Computed values

formula & symmetry & system & method & result \\
\hline
AgCuAs2S2 & Pmn21 & -1% uniaxial strain parallel to [100] & PBEsol & cell parameter a 3.771 Å; b 11.70 Å; unit cell dimension c 5.625 Å; ρ 5.157 g/cc; ⟨d$_{NN}$⟩ 2.300 Å; shortest center-to-vertex distance in the Ag coordination polyhedron 2.465 Å \\
rhombohedral ordered Cd$_{0.5}$Zn$_{0.5}$CS$_{3}$ & R$\bar{3}$ & - & HSE06@PBE & calculated min. direct gap 2.040 eV \\
BiSbSeTe2 & P2/m & - & MACE-MPA-0+D3(BJ) (machine-learned potential) & formation energy from the elements -0.27 eV/atom \\
TiYAl2O6 & P-3m1 & +6.75% shear strain between [1-100] and [0001] & WC & net magnetic moment μ 0.10 Bohr magnetons per atom \\